Ti3Ga5 (No. 63) was studied in r²SCAN, where its distance between nearest gallium atoms equals 2.55 angstrom and its NN Ti–Ga separation equals 2.57 angstrom. CaEuNCl (No. 160) was studied in r²SCAN, where its NN Ca–N separation equals 2.48 angstrom, its NN Eu–N separation equals 2.50 angstrom and its NN Ca–Cl separation equals 2.91 angstrom. RaIr2O6 (No. 162) was studied in r²SCAN, where its NN Ir–O separation equals 1.96 angstrom and its NN Ra–O separation equals 2.77 angstrom. Within r²SCAN+rVV10, Sn2TaSe6 (No. 12) is found to have a NN Ta–Se separation of 2.58 angstrom and a NN Sn–Se separation of 2.68 angstrom. YNi2Ge (No. 194) was studied in r²SCAN, where its NN Ni–Ge separation equals 2.40 angstrom and its NN Y–Ni separation equals 2.81 angstrom. In4GeS3 (No. 59) was studied in r²SCAN+rVV10, where its NN In–S separation equals 2.59 angstrom and its NN In–Ge separation equals 2.66 angstrom. MnPt6Al (No. 123) was studied in r²SCAN, where its NN Pt–Al separation equals 2.74 angstrom, its distance between nearest platinum atoms equals 2.74 angstrom and its NN Mn–Pt separation equals 2.76 angstrom. Within r²SCAN+rVV10, C28H18Br4CoF2N2O2 (No. 5) is found to have a NN Co–O separation of 1.93 angstrom. Within r²SCAN+rVV10, KLaPuBr6 (No. 163) is found to have a NN La–Br separation of 2.96 angstrom, a NN Pu–Br separation of 2.98 angstrom and a NN K–Br separation of 3.24 angstrom. Within r²SCAN, ScZrRuIn (P4mm) is found to have a NN Sc–Ru separation of 2.77 angstrom, a NN Zr–Ru separation of 2.81 angstrom and a NN Sc–In separation of 3.11 angstrom. Within r²SCAN, LaMg4Ni2 (No. 136) is found to have a NN Mg–Ni separation of 2.68 angstrom and a NN La–Ni separation of 2.84 angstrom. Within r²SCAN, YNiRh2Ga4 (No. 166) is found to have a NN Ni–Ga separation of 2.52 angstrom, a NN Rh–Ga separation of 2.53 angstrom and a NN Y–Ga separation of 2.97 angstrom. Within r²SCAN, Nb (P-1) is found to have a distance between nearest niobium atoms of 2.61 angstrom. Within r²SCAN+U, RbTl2NpF8 (No. 119) is found to have a NN Np–F separation of 2.20 angstrom, a NN Rb–F separation of 2.82 angstrom and a NN Tl–F separation of 2.82 angstrom. Fr2NaTiF6 (No. 12) was studied in r²SCAN+U, where its NN Ti–F separation equals 1.97 angstrom, its NN Na–F separation equals 2.27 angstrom and its NN Fr–F separation equals 3.15 angstrom. Within r²SCAN, Y3RhSn2 (No. 62) is found to have a NN Rh–Sn separation of 2.73 angstrom and a NN Y–Rh separation of 2.88 angstrom. Within r²SCAN+rVV10, osmium(VIII) oxide (OsO4) (No. 15) is found to have a NN Os–O separation of 1.70 angstrom. Al3BC3 (No. 194) was studied in r²SCAN, where its NN B–C separation equals 1.44 angstrom and its NN Al–C separation equals 1.97 angstrom. Within r²SCAN, Sc2CrGa3 (P63/mmc) is found to have a NN Cr–Ga separation of 2.60 angstrom and a NN Sc–Ga separation of 2.96 angstrom. Within r²SCAN+U, MnV4O12 (No. 5) is found to have a NN V–O separation of 1.59 angstrom and a NN Mn–O separation of 1.86 angstrom. MnCr2IrO8 (No. 65) was studied in r²SCAN+U, where its NN Mn–O separation equals 1.90 angstrom, its NN Cr–O separation equals 1.91 angstrom and its NN Ir–O separation equals 1.93 angstrom. SrCdOSe (No. 186) was studied in r²SCAN, where its NN Cd–O separation equals 2.12 angstrom, its NN Sr–O separation equals 2.48 angstrom and its NN Cd–Se separation equals 2.65 angstrom. Pb3Te2S (No. 71) was studied in r²SCAN+rVV10, where its NN Pb–S separation equals 2.99 angstrom and its NN Pb–Te separation equals 3.19 angstrom. Within r²SCAN, SrAgAu2Ga2 (No. 164) is found to have a NN Au–Ga separation of 2.58 angstrom, a NN Ag–Ga separation of 2.93 angstrom and a NN Sr–Au separation of 3.41 angstrom. SrNiH4 (No. 63) was studied in r²SCAN, where its NN Ni–H separation equals 1.59 angstrom and its NN Sr–H separation equals 2.41 angstrom. Hf3VSe8 (R-3m) was studied in r²SCAN+rVV10, where its NN V–Se separation equals 2.57 angstrom and its NN Hf–Se separation equals 2.65 angstrom. C4H14F6N8S2Si (P-1) was studied in r²SCAN+rVV10, where its NN N–H separation equals 1.01 angstrom, its NN C–N separation equals 1.31 angstrom, its NN C–S separation equals 1.68 angstrom and its NN Si–F separation equals 1.68 angstrom. Within r²SCAN, Hf6MnBi2 (P-62m) is found to have a NN Hf–Mn separation of 2.63 angstrom and a NN Hf–Bi separation of 3.04 angstrom. NdBr2Cl (Cmcm) was studied in r²SCAN+rVV10, where its NN Nd–Cl separation equals 2.76 angstrom and its NN Nd–Br separation equals 3.02 angstrom. Within r²SCAN, yttrium sulfide fluoride (YSF) (No. 12) is found to have a NN Y–F separation of 2.31 angstrom and a NN Y–S separation of 2.73 angstrom. Ti3TaO8 (No. 1) was studied in r²SCAN+U, where its NN Ti–O separation equals 1.87 angstrom and its NN Ta–O separation equals 1.90 angstrom. Within r²SCAN, Zr3Rh2PdZnAl2 (No. 38) is found to have a NN Pd–Al separation of 2.53 angstrom, a NN Pd–Zn separation of 2.60 angstrom, a NN Rh–Al separation of 2.68 angstrom and a NN Zr–Rh separation of 2.76 angstrom.